{"compound": "intermetallic Sc2HfRu2", "space_group": "P-3m1", "method": "r²SCAN", "remark": "without LO-TO splitting", "top zone-centre optical mode [cm-1]": 225}